First-principles data

PBE0-D3(BJ)//ωB97X-D3(BJ) predicts that the gas-phase dissociation BCl2(OtBu) → BCl(OtBu) + Cl (remark: not checked against measurements) has a bond dissociation energy D_0 of 4.98 eV.

DD-RSH-CAM predicts that the $\mathrm{Al_{Ge}}$ defect in rutile GeO$_2$ (space group No. 136) (remark: a lower state may be missing; a further charge may be stable; this method missed its lab check) has a maximum stable charge state of 1 e and a lowest stable charge state q of -1 e.

r2SCAN+rVV10 gives a C atom (in C6H19N3Sb; bonded to 3 H and N; C-N 1.48 Å; one of 2 alike) of reacted Sb(NMe2)3 (turned into C6H19N3Sb (with H from the slab, on O)) on α-cristobalite SiO$_2$ (101) with silanol number α$_{OH}$ = 4.9 nm⁻² (single silanols) (0.61 nm⁻² coverage) (remark: other products may be lower) a C–H bond length of 1.09 Å and a vertical offset Δz from the highest non-H atom of the pre-adsorption surface of 1.5 Å.

r2SCAN gives B migration by the interstitial mechanism in Ru (space group P63/mmc) (remark: this method missed its lab check on diffusivities) a 3D migration energy barrier E$_m$ without zero-point correction of 1.99 eV and a 3D migration energy barrier E$_m$ with zero-point correction of 1.95 eV.